{"formula": "Co6PtGe4", "sg": "P3m1, trigonal", "xc": "optB86b-vdW", "DOS within ~0.4 eV of EF [states/eV per atom]": 1.103, "DOS spin polarization near EF [%]": -35.93, "highest spin magnetic moment among all atomic sites [μB]": 1.364}
{"formula": "Nb10Ge7", "sg": "P-31m, trigonal", "xc": "r2SCAN+SOC", "DOS within ~0.4 eV of EF [states/eV per atom]": 0.496}
{"formula": "Co7Ni5", "sg": "Pmm2, orthorhombic", "case": "+3% uniaxial deformation along [001]", "xc": "r²SCAN", "DOS within ~0.4 eV of EF [states/eV per atom]": 0.980, "DOS spin polarization near EF [%]": -73.71, "highest spin magnetic moment among all atomic sites [μB]": 1.913}
{"formula": "TiMoGe", "sg": "Pnma, orthorhombic", "case": "+2% uniaxial deformation along [010]", "xc": "GGA-PBEsol", "DOS within ~0.4 eV of EF [states/eV per atom]": 0.546, "strain energy [meV/atom]": 2.865, "uniaxial tensile stress (negative in compression) [GPa]": 3.030}
{"formula": "CZGeS", "sg": "Ama2, orthorhombic", "xc": "HSE", "DOS within ~0.4 eV of EF [states/eV per atom]": 0.130}
{"formula": "Pd2PtNi3", "sg": "R-3m, rhombohedral", "xc": "LDA", "DOS within ~0.4 eV of EF [states/eV per atom]": 1.602, "DOS spin polarization near EF [%]": -53.10, "highest spin magnetic moment among all atomic sites [μB]": 0.777}
{"formula": "Nb2NiAl3", "sg": "P63/mmc, hexagonal", "case": "(10-10) plane strained biaxially by +1.2%", "xc": "HSE", "DOS within ~0.4 eV of EF [states/eV per atom]": 0.304}
{"formula": "Sc4Ni6SnGe3", "sg": "Pm", "xc": "r²SCAN", "DOS within ~0.4 eV of EF [states/eV per atom]": 0.623}
{"formula": "Sr3Pd3Ga2Sn", "sg": "Ima2, orthorhombic", "xc": "optB88-vdW", "DOS within ~0.4 eV of EF [states/eV per atom]": 0.506}
{"formula": "AgNi8In3", "sg": "R3m, rhombohedral", "case": "at 10 gigapascals", "xc": "r²SCAN", "DOS within ~0.4 eV of EF [states/eV per atom]": 0.960}
{"formula": "TiNbRh6In4", "sg": "Cmmm, orthorhombic", "xc": "r²SCAN", "DOS within ~0.4 eV of EF [states/eV per atom]": 0.634, "configurational energy (I4/mmm ordering taken as zero) [meV/atom]": -0.302}
{"formula": "In4Al2N3As3", "sg": "P3m1, trigonal", "xc": "r²SCAN", "DOS within ~0.4 eV of EF [states/eV per atom]": 0.107}
{"formula": "LuMnRh2", "sg": "Pmmm, orthorhombic", "case": "at the lattice parameters of TiMnRh2", "xc": "GGA-PBEsol", "DOS within ~0.4 eV of EF [states/eV per atom]": 0.548, "highest spin magnetic moment among all atomic sites [μB]": 3.305}
{"formula": "CoPt2Pd5", "sg": "I4/mmm, tetragonal", "case": "opposite spins on successive (101) layers", "xc": "GGA-PBEsol", "DOS within ~0.4 eV of EF [states/eV per atom]": 1.551, "highest spin magnetic moment among all atomic sites [μB]": 2.133}
{"formula": "MnPd4CuGa2", "sg": "P4/mmm, tetragonal", "xc": "r²SCAN", "DOS within ~0.4 eV of EF [states/eV per atom]": 0.351, "highest spin magnetic moment among all atomic sites [μB]": 3.953}
{"formula": "Au4Ga4Se7Te", "sg": "P3m1", "xc": "rev-vdW-DF2", "DOS within ~0.4 eV of EF [states/eV per atom]": 0.529}